Computed values

fluorinated m-HfO2(001) with 7.6 bridging F/nm², surface Hf atom (bonded to 4 O and 2 F, and to N of the adsorbate; 1.0 Å below the adsorbate-free surface's top heavy atom) beside intact adsorbed N2H4, adsorbed at a surface density of 0.95 × 10¹⁴ per cm² by HSE06 ΔSCF on r2SCAN+rVV10 geometries (remark: its lab check passed, but had no case like this; one of several forms of this termination; the surface is metastable, as it has a lower form; less sure for a transition metal in a compound) -> core-level Hf 4f7/2 binding-energy shift (relative to the substrate's own line) 0.12 eV